Simulation summary

MoRh2 (space group Pnma)
functional: PBEsol
K0: 300 GPa

Hf2CSe MAX phase
functional: PBEsol
K0: 174 GPa

LiIn2BiSe2 (space group I-4m2)
functional: PET-OMAD-S (machine-learned potential)
K0: 32 GPa

IrRuRh3Pt2 (space group Cm)
functional: r2SCAN
K0: 300 GPa

Mg2MnIBr5 (space group Cm)
functional: rVV10
K0: 21 GPa

SrIn5 (space group Cmmm)
functional: MACE-MPA-0 (machine-learned potential)
K0: 29 GPa

Ni2In3Sn (space group Pn-3m)
functional: SevenNet-l3i5 (machine-learned potential)
K0: 78 GPa

Ru9Ir7 (space group P3m1)
functional: PBEsol
K0: 367 GPa

Mg5Ag4Cu (space group P4/mmm)
functional: PBEsol
K0: 74 GPa

Ti5O (space group C2/c)
functional: MACE-MPA-0 (machine-learned potential)
K0: 130 GPa

ZrMoWO8 (space group Cm)
functional: PET-OMat-S (machine-learned potential)
K0: 34 GPa

WCr3Al2C2 (space group P3m1)
functional: PBEsol
K0: 208 GPa